Computed values

At the PBEsol level, CaS2 (I4/mcm, #140) shows a theoretical band-gap energy of 0.9 eV. At the evGW0@r2SCAN level, BeCd3SeTe3 (Pmm2, #25) shows a theoretical band-gap energy of 1.9 eV. At the HSE06 level, Tl2SiSe3 (P-1) (-2.4% biaxial strain in the (001) plane) shows a theoretical band-gap energy of 2.2 eV. In the lab, unstrained Tl2SiSe3 (phase not stated) shows a band gap of 2.1 eV. At the HSE06 level, CaNi3Al2 (P6/mmm, #191) (pressurized to 2 GPa) shows a theoretical band-gap energy of 0.0 eV. According to HSE06, MgCd4Se4S (P1) has a theoretical band-gap energy of 2.0 eV. According to r²SCAN, ZnS (R3m, #160) (lattice fixed to that of ZnSe) has a theoretical band-gap energy of 2.1 eV. Measurements on unstrained ZnS (sphalerite, F-43m) find a band gap of 3.6 eV. At the HSE06 level, HfPtS2 (R-3m) shows a theoretical band-gap energy of 0.0 eV. At the HSE06 level, RbCl3 (R-3m, #166) (lattice fixed to that of KCl3) shows a theoretical band-gap energy of 4.1 eV.